First-principles data

When Cs2RbMn2F7 (I4/mmm, #139) is calculated with r2SCAN+U, the incompressibility is 46 GPa.

We ran r²SCAN on NbCo3B2 (P6/mmm, #191) and found that its incompressibility is 292 GPa.

We ran r²SCAN on Na2Pd(NO3)4 (P21/c, #14) and found that its incompressibility is 24 GPa.

We ran r²SCAN on ScPt5Ge (P4/mmm, #123) and found that its incompressibility is 210 GPa.

We ran r²SCAN on CuPtAsS2 (Cmc21) and found that its incompressibility is 119 GPa.

We ran r²SCAN on CaCuScTe2Se (Cmcm, #63) and found that its incompressibility is 52 GPa.

We ran r²SCAN on Ti2Mn3Ge (P63/mmc, #194) and found that its incompressibility is 96 GPa.

When La2AuGa3 (Pmm2, #25) is calculated with r²SCAN, the incompressibility is 72 GPa.

When La3Ni2Al3 (Cmcm, #63) is calculated with r²SCAN, the incompressibility is 53 GPa.

When Sc4RhPt3 (P4/mmm, #123) is calculated with r²SCAN, the incompressibility is 151 GPa.

We ran r²SCAN on Y3Au3Al8 (C2/m, #12) and found that its incompressibility is 99 GPa.

We ran r2SCAN+rVV10 on Ba2PtIn (Cm, #8) and found that its incompressibility is 17 GPa.

We ran r²SCAN on NbPdAuZn (P4mm, #99) and found that its incompressibility is 171 GPa.

We ran r2SCAN+rVV10 on GaAlSb2 (I-42d, #122) and found that its incompressibility is 57 GPa.

When CrPt2Cu (I4/mmm) is calculated with r²SCAN, the incompressibility is 207 GPa.

We ran r²SCAN on Pt5InSn (P4/mmm, #123) and found that its incompressibility is 191 GPa.

When rock salt terbium arsenide is calculated with r²SCAN, the incompressibility is 83 GPa.

When Ti2IrPtCu2In2 (P-4m2) is calculated with r²SCAN, the incompressibility is 170 GPa.

We ran r²SCAN on BaTiN2 (P4/nmm, #129) and found that its incompressibility is 111 GPa.

We ran r²SCAN on AgIn5S8 (F-43m, #216) and found that its incompressibility is 73 GPa.

When La8Bi3AsTe4 (R-3m, #166) is calculated with r2SCAN+rVV10, the incompressibility is 58 GPa.

We ran r²SCAN on praseodymium orthotantalate (PrTaO4) (P21/c, #14) and found that its incompressibility is 150 GPa.

We ran r²SCAN on TaNb6Pd (I4/mmm) and found that its incompressibility is 186 GPa.

We ran r²SCAN on Ti2Ni9In (P4/mmm, #123) and found that its incompressibility is 199 GPa.